Calculated properties

Within PBEsol, EuCo₃Ag₂ (space group P6/mmm, hexagonal) is found to have a heat of formation of 0.22 eV atom⁻¹. fcc Ag was studied in EAM (force field), where its Hill shear modulus equals 29.87 GPa, its VRH Young's modulus equals 81.78 GPa, its elastic constant C11 equals 124.8 GPa, its elastic constant C12 equals 93.83 GPa, its elastic constant C44 equals 46.28 GPa and its ν_VRH equals 0.369. As measured, it has a shear modulus of 30.3 GPa (fcc), a Young's modulus of 76 GPa (fcc, 293 K), a C11 of 123 GPa, a C12 of 89.7 GPa (single crystal, 293 K, isothermal), a C44 of 46.12 GPa (single crystal, 293 K, adiabatic) and a Poisson's ratio of 0.367 (293 K, isotropic aggregate).